First-principles data

## fluorite-type ruthenium oxide
GGA-PBEsol results
structural energy difference relative to the Pa3̄ form: 127.5 meV per atom

## δ-HAlO₂ in Pnnm
PET-MAD-S 1.6 (machine-learned potential) results
structural energy difference relative to the Pa3̄ form: -135.0 meV per atom

## wurtzite gallium(III) phosphide
GGA-PBE results
structural energy difference relative to the Pa3̄ form: -154.9 meV per atom

## magnesium difluoride in Imma, relaxed from Imma
AM05 results
remark: doubtful: it includes the strain energy of another functional's geometry
structural energy difference relative to the Pa3̄ form: 33.46 meV per atom